Computed values

According to the RPA on a reaction (on r2SCAN's orbitals, with some energies from r2SCAN), Ba6Bi2O11 [P1] (reaction: release_O2) (remark: with the correction of another form of a product) has an energy to give off O2 by the RPA of 3.15 eV per molecule.